gas-phase reaction GaI → Ga + I by ωB97M-V//PBE0-D3(BJ) (remark: not checked against measurements; spin-orbit coupling is treated only roughly) => bond strength as the dissociation enthalpy at T = 298 K 318.1 kJ/mol, Gibbs free energy of reaction at 298 K and 1 bar 291 kJ/mol, Gibbs free energy of reaction at 500 K and 1 bar 273 kJ/mol, Gibbs free energy of reaction at 700 K and 1 bar 253 kJ/mol
gas-phase reaction BMe2(OiPr) → BMe(OiPr) + Me by ωB97M(2)//PBE0-D3(BJ) (remark: not checked against measurements) => bond strength as the dissociation enthalpy at T = 298 K 431.3 kJ/mol
gas-phase reaction GeMe3(OEt) → GeMe3 + OEt by ωB97M-V//PBE0-D3(BJ) (remark: not checked against measurements) => bond strength as the dissociation enthalpy at T = 298 K 385.7 kJ/mol, Gibbs free energy of reaction at 298 K and 1 bar 331 kJ/mol, Gibbs free energy of reaction at 500 K and 1 bar 291 kJ/mol, Gibbs free energy of reaction at 700 K and 1 bar 252 kJ/mol
gas-phase reaction IrCp(CO)(SMe2) → IrCp(SMe2) + CO by PBE0-D3(BJ) (remark: not checked against measurements; a ground state's spin is unsure) => bond strength as the dissociation enthalpy at T = 298 K 299.5 kJ/mol, reaction entropy change at 298 K, 1 bar 173 J/(mol K)
gas-phase reaction ZnCl(OtBu) → ZnCl + OtBu by CCSD(T)//PBE0-D3(BJ) (remark: not checked against measurements) => bond strength as the dissociation enthalpy at T = 298 K 379.5 kJ/mol
gas-phase reaction Ru(PF3)4 → Ru(PF3)3 + PF3 by CCSD(T)//PBE0-D3(BJ) (remark: a ground state's spin is unsure) => bond strength as the dissociation enthalpy at T = 298 K 180.4 kJ/mol
gas-phase reaction Ir(EtCp)(chd) → Ir(EtCp) + chd, chd: 1,3-cyclohexadiene by r2SCAN-D4//PBE0-D3(BJ) (remark: not checked against measurements) => bond strength as the dissociation enthalpy at T = 298 K 450.4 kJ/mol
the gas-phase reaction SrI2 → SrI + I by CCSD(T)//PBE0-D3(BJ) (remark: not checked against measurements) => bond strength as the dissociation enthalpy at T = 298 K 346.8 kJ/mol
gas-phase reaction ZnFCl → ZnCl + F by CCSD(T)//PBE0-D3(BJ) => bond strength as the dissociation enthalpy at T = 298 K 511.4 kJ/mol
the gas-phase reaction NbCl4Br → NbCl4 + Br by ωB97M(2)//PBE0-D3(BJ) (remark: not checked against measurements) => bond strength as the dissociation enthalpy at T = 298 K 219.4 kJ/mol
the gas-phase reaction TeMe(SMe) → TeMe + SMe by CCSD(T)//PBE0-D3(BJ) (remark: not checked against measurements; spin-orbit coupling is treated only roughly) => bond strength as the dissociation enthalpy at T = 298 K 207.0 kJ/mol
gas-phase reaction SeH(NEt2) → SeH + NEt2 by ωB97M(2)//PBE0-D3(BJ) (remark: not checked against measurements) => bond strength as the dissociation enthalpy at T = 298 K 207.2 kJ/mol